At the r2SCAN level, Ni3FeB2 [Fmm2, No. 42] (remark: not the ground state) shows an electronic DOS in a window of about ±0.2 eV centered on the Fermi energy of 0.579 states/eV per atom, a near-EF spin polarization of -43.43 % and a maximum local spin moment of 2.648 μB.
According to PBE, ordered Zr0.75Ti0.25N [Pmmm, No. 47] has an electronic DOS in a window of about ±0.2 eV centered on the Fermi energy of 0.381 states/eV per atom.
According to SCAN, GaBNP [P3m1, No. 156] has an electronic DOS in a window of about ±0.2 eV centered on the Fermi energy of 0.153 states/eV per atom and a Fermi velocity averaged over the Fermi surface of 12.04 10⁵ m/s.
According to PBEsol, HfBaO2 [R3m, No. 160] (remark: doubtful) has an electronic DOS in a window of about ±0.2 eV centered on the Fermi energy of 0.251 states/eV per atom.
According to vdW-DF-cx, ZrWSe4 [P3m1, No. 156] (fixed WPtSe4 cell) has an electronic DOS in a window of about ±0.2 eV centered on the Fermi energy of 0.346 states/eV per atom.
At the PW91 level, PtCd [R-3m] shows an electronic DOS in a window of about ±0.2 eV centered on the Fermi energy of 0.518 states/eV per atom and a Fermi velocity averaged over the Fermi surface of 7.176 10⁵ m/s.
At the PBEsol level, Ge3C [Pmn21, No. 31] (fixed Si3C cell) shows an electronic DOS in a window of about ±0.2 eV centered on the Fermi energy of 0.115 states/eV per atom.
According to PBE+U, La2FeAlO6 [P4/mmm] has an electronic DOS in a window of about ±0.2 eV centered on the Fermi energy of 0.031 states/eV per atom and a near-EF spin polarization of -4.84 %.